Simulation summary

Crystal & Symmetry & System & Functional & Remark & Result \\
\hline
amorphous multicomponent oxide with In, Ga and Zn cations in a mole ratio of 1:3:6 & - & Ga atom (bonded to 4 O; 2.55 Å from the defect) at an O vacancy (charge +2; the missing O was bonded to 1 Ga and 2 Zn; nearest metals Zn at 2.3 Å, Zn at 2.4 Å, Ga at 2.5 Å, Zn at 2.9 Å and Ga at 3.0 Å) & DFT (r2SCAN) & not checked against measurements; a learned potential made the glass; without the cell's charged background, about 0.2 eV higher per unit of positive charge; with the core hole its sign may differ & initial-state gallium 1s core-electron binding energy minus its mean value in the film without defects 0.29 eV; initial-state contribution to the Ga 1s binding energy shift, referenced to the same atom with no defect present 0.75 eV \\
bare m-HfO2(001) surface & - & C atom (bonded to H, O and 2 C) of intact adsorbed iPrOH, coverage 0.95 per nm² & r2SCAN on r2SCAN+rVV10 geometries & the surface is metastable, as it has a lower form; at best metastable, as a reacted form is lower; a bond of the surface opens & atoms-in-molecules (AIM) charge on C in the ground state 0.39 e; Bader charge of C with the core hole (hole charge included) -0.60 e; change in adsorbate Bader electron population from the ground state to the core-hole state (overestimates electron transfer) 0.15 \\
amorphous multicomponent oxide with In, Ga and Zn cations in a mole ratio of 1:4:1 & - & O atom (bonded to 2 In, 1 Ga and 1 Zn at 1.94 to 2.17 Å), defect-free, quenched sample 4 & HSE06 on r2SCAN geometries & such values missed their lab check; a learned potential made the glass & ¹⁷O quadrupole coupling constant (C_Q) -3.02 MHz \\
amorphous Ga-Zn oxide (Ga:Zn = 1:5) & - & O atom (bonded to 4 Zn; 3.49 Å from the defect) at an O vacancy (charge +2; the missing O was bonded to 4 Zn; nearest metals Zn at 2.1 Å, Zn at 2.4 Å, Zn at 2.6 Å, Zn at 3.0 Å and Ga at 3.2 Å) & DFT (r2SCAN) & not checked against measurements; a learned potential made the glass; includes a lasting rearrangement of the glass; without the cell's charged background, about 0.2 eV higher per unit of positive charge; with the core hole its sign may differ & initial-state oxygen 1s core-electron binding energy minus its mean value in the film without defects 0.40 eV; initial-state contribution to the O 1s binding energy shift, referenced to the same atom with no defect present 0.23 eV \\
AlSb (F-43m) with O on 1.56% of the Sb sites (2.7×10²⁰ cm⁻³) & - & periodic array of neutral dopants, at the undoped r2SCAN+rVV10 lattice, site symmetry 3m, no spin-orbit coupling & DFT (r2SCAN) & not checked against measurements & mag. moment/dopant 1 μB; on-site magnetic moment of oxygen 0.04 μB; magnetic moment on the nearest neighbors of O 0.16 μB \\
amorphous multicomponent oxide with In, Ga and Zn cations in a mole ratio of 3:1:2 & - & O atom (of a hydroxyl; neighbours Ga at 1.92 Å (which has 4 O), In at 2.24 Å (5 O), In at 2.27 Å (6 O); H at 1.041 Å; 1.04 Å from the defect) at interstitial H (charge -1; as a hydroxyl; nearest metals Ga at 2.3 Å, Zn at 2.5 Å, In at 2.6 Å, In at 2.8 Å and Zn at 2.8 Å) & HSE06 on r2SCAN geometries & such values missed their lab check; a learned potential made the glass; it may ionize in a larger cell; metals trap two of the electrons, and in HSE06 such forms are almost never as stable as charge +1 & ¹⁷O quadrupole coupling constant (C_Q) -2.92 MHz; η_Q 0.83 \\
reaction Ru(Me-amd)2(CO)2(g) + 5 O2(g) → Ru(s) + 6 CO2(g) + 4 HCN(g) + 7 H2(g) & - & Me-amd: N,N'-dimethylacetamidinate & rev-vdW-DF2 & this method missed its lab check, putting depositions too far uphill & electronic contribution to the reaction energy -12.66 eV; reaction free energy ΔG(T = 200 °C, p_i = 1 bar for each gas) -20.97 eV; reaction free energy ΔG(T = 300 °C, p_i = 1 bar for each gas) -22.37 eV; reaction free energy ΔG(T = 400 °C, p_i = 1 bar for each gas) -23.79 eV \\
adlayer of vtms on Al/Cu-terminated η2-CuAl(001) (axes b < c < a) & - & 1.48 nm² cell, vtms: vinyltrimethylsilane, SiC5H12 & rev-vdW-DF2 & not checked against measurements & mean adsorption energy (per adsorbate, negative for favorable adsorption) at a surface density of 0.7 nm⁻² -1.63 eV; mean adsorption energy (per adsorbate, negative for favorable adsorption) at a surface density of 1.4 nm⁻² -1.63 eV; mean adsorption energy (per adsorbate, negative for favorable adsorption) at a surface density of 2.0 nm⁻² -1.56 eV; mean adsorption energy (per adsorbate, negative for favorable adsorption) at a surface density of 2.7 nm⁻² -1.40 eV \\
reaction CuH* + H* → Cu* + H2* on Al/Cu-terminated θ-CuAl2(101) & - & - & harmonic transition-state theory on rev-vdW-DF2 & this method missed its lab check on barriers; the saddle is only one stage's, and another may be higher; DFT didn't follow the whole path & 200 °C forward rate constant per site at unit coverages, log10(k/s⁻¹) 3.1; 300 °C forward rate constant per site at unit coverages, log10(k/s⁻¹) 5.0; 400 °C forward rate constant per site at unit coverages, log10(k/s⁻¹) 6.3; log10 of the backward rate constant in site⁻¹ s⁻¹ at 300 °C and unit coverages 4.4 \\
α-cristobalite SiO2(101) with 4.9 single silanols per nm² & - & band of the umbrella of CH3 bonded to Si (3 modes per cell) at the reacting site before the step O-SiMe3* + SiH2Cl2 → O-SiH2Cl* + SiMe3Cl (earlier: SiMe3(NMe2) binds at O-H and loses NMe2 as HNMe2), 1.6 nm² cell & DFT (PBEsol) & not checked against measurements & IR band intensity per simulation cell (electric field along the surface normal) 21 km/mol \\
Ga segregated at the Σ3 (112)[1-10] symmetric tilt grain boundary in fcc Cu & - & most stable site, one solute atom per 0.63 nm² & DFT (r2SCAN) & - & nearest Cu neighbor distance of the Ga solute 2.53 Å; Bader charge of solute Ga 0.27 e; volume of the Voronoi polyhedron around the Ga solute 12.3 Å³ \\
VN & P-6m2 & Sc migration by the vacancy mechanism, on V's site, paired with a vacancy of V & DFT (r2SCAN) & not checked against measurements; a structure wasn't relaxed in its final electronic state & solute–vacancy binding enthalpy at 0 K (positive when the pair is bound) 0.74 eV \\
AlF3 adsorbate on Pt(111) & - & - & RPBE//rev-vdW-DF2 & the same calculation in rev-vdW-DF2 missed its lab check on binding energies & harmonic Gibbs free energy of adsorption at 10 Pa and 200 °C 0.82 eV; harmonic Gibbs free energy of adsorption at 10 Pa and 300 °C 1.05 eV; harmonic Gibbs free energy of adsorption at 10 Pa and 400 °C 1.28 eV \\
reaction CN* → C* + N* on Ru/Si-terminated CsCl-type RuSi(110) precovered with 14.4 Si per nm² & - & 0.97 nm² cell & harmonic transition-state theory on r2SCAN+rVV10//rev-vdW-DF2 & the same calculation in rev-vdW-DF2 missed its lab check on clean surfaces' barriers; the surface itself rearranges; an adsorbed state may be short-lived; only an estimate, as no saddle converged & log10 of the forward rate coefficient in s⁻¹ at 200 °C -1.2; log10 of the forward rate coefficient in s⁻¹ at 300 °C 0.9; log10 of the forward rate coefficient in s⁻¹ at 400 °C 2.5 \\
the gas-phase abstraction Ir(acac)3 + CH3 → Ir(CH3C(O)CHC(CH2)O)(acac)2 + CH4 & - & acac: acetylacetonate & PW6B95-D3(BJ)//ωB97X-D3(BJ) & the same calculation in ωB97M-V missed its lab check on activation energies & activation enthalpy at 298 K relative to the separated reactants on the doublet surface 26.7 kJ/mol \\
amorphous multicomponent oxide with In, Ga and Zn cations in a mole ratio of 3:2:1 & - & O atom (bonded to 2 In, 1 Ga and 1 Zn; 3.07 Å from the defect) at an O vacancy (charge 0; the missing O was bonded to 1 In, 1 Ga and 1 Zn; nearest metals Zn at 2.1 Å, In at 2.3 Å, Ga at 2.5 Å, Ga at 2.6 Å and Zn at 3.2 Å) & DFT (r2SCAN) & not checked against measurements; a learned potential made the glass; with the core hole its sign may differ & initial-state oxygen 1s core-electron binding energy minus its mean value in the film without defects 0.06 eV; initial-state contribution to the O 1s binding energy shift, referenced to the same atom with no defect present 0.09 eV \\
hexagonal SnAu & P63/mmc, hexagonal & brittle cleavage parallel to the (0001) crystallographic plane, NiAs-type structure, cut between atomic planes 1.40 Å apart, with Sn outermost on one side and Au on the other & DFT (r2SCAN) & - & cohesive stress at a rigid separation of 0.15 Å 6.27 GPa; cohesive stress at a rigid separation of 0.3 Å 9.66 GPa; cohesive stress at a rigid separation of 0.45 Å 11.3 GPa; cohesive stress at a rigid separation of 0.6 Å 11.8 GPa; cohesive stress at a rigid separation of 0.8 Å 11.0 GPa; cohesive stress at a rigid separation of 1.05 Å 9.48 GPa \\
Ga3AlP4 & P-43m & Sn on P's site, an ordered alloy, in the growth that favours it most, with chemical potentials relative to the elements of 0 eV for Sn and -1.05 eV for P & r2SCAN with HSE06 band edges & an unsure finite-size correction; not checked against measurements & defect formation energy of the +3 charge state for E_F at the valence band edge 2.09 eV \\
theta-Al2O3 & C2/m & Mg on Al's site next to a vacancy of Al, charge -1, spin 3/2, on the Al site with 4 O at a mean 1.77 Å and the Al site with 6 O at a mean 1.93 Å, about Cs symmetry, nucleus: Al with 6 O at 1.85 to 1.95 Å, part of the defect, 3.6 Å from the atom with the most spin & DD-PBE0 on HSE06 geometries & the ground state is unsure; the isotropic part lacks core polarization & isotropic hyperfine parameter a for ²⁷Al -3.63 MHz; ²⁷Al dipolar hyperfine coupling b (A_∥ = a_iso + 2b) -0.26 MHz \\
non-crystalline Ga-Zn oxide of metal composition Ga:Zn = 1:1 & - & Ga atom (bonded to 4 O at 1.86 to 1.92 Å), defect-free, quenched sample 6 & DFT (r2SCAN) & such values missed their lab check; a learned potential made the glass & nuclear quadrupole coupling constant C_Q of ⁷¹Ga -15.7 MHz; η_Q 0.83 \\
diamond cubic Si & Fd-3m & Bi on Si's site next to a vacancy of Si, charge +1, spin 1, about Cs symmetry, nucleus: Si with 3 Si at 2.34 to 2.35 Å, with the most spin, mean of 2 alike & r2SCAN on HSE06 geometries & the ground state is unsure; the isotropic part lacks core polarization & isotropic hyperfine interaction with the ²⁹Si nucleus -133 MHz; ²⁹Si dipolar hyperfine coupling T (A∥ = a_iso + 2T) -23.2 MHz \\
cubic diindium trioxide & - & gallium–fluorine complex (Ga_In–F_i), charge 0, spin 1/2, on the In site with 6 O at a mean 2.18 Å, about C1 symmetry, nucleus: In with 6 O at 2.13 to 2.24 Å, 4.47 Å from the atom with the most spin & DD-PBE0 on HSE06 geometries & - & quadrupolar coupling constant C_Q of ¹¹⁵In 138 MHz; Voronoi spin population of the atom 0.001 electrons \\
CuAu-ordered Ga0.5Al0.5As & - & rhodium-on-aluminum substitution, an ordered alloy & hybrid DFT (HSE06) & - & ZPL energy for electron capture by the 0 charge state 0.99 eV; lattice relaxation energy for electron capture by the 0 charge state 0.16 eV; mean energy of the phonons coupled to electron capture by a center of charge 0 30 meV; lower bound on the HR factor for electron capture at charge 0 5.6; configuration-coordinate crossing-point barrier for electron capture by the 0 charge state 1.04 eV; E_em (radiative e⁻ capture, initial charge 0) 0.83 eV \\
Ni-segregated Cu(111)/wz-AlN(000-1) coincidence interface, N-terminated & - & one solute atom per 0.72 nm², matched at 13:9 surface cells, rotated by 13.9°, AlN strained by -2.2% and -2.2% & DFT (r2SCAN) & not checked against measurements; an idealized interface, with no sites tried inside the AlN; the cell's two interfaces act on each other across the thin layer; the conductor would break within itself first; the fracture surfaces are metastable & surface segregation energy E_seg^surf relative to substitution in bulk Cu, solute on the Cu fracture surface (negative if bound) -0.02 eV \\